Computed values

At the HSE06, as a correction to r²SCAN+rVV10 level, a (010)-oriented surface of SbO(AsO4) (P212121) shows an ionisation energy by HSE06 of 10.74 eV.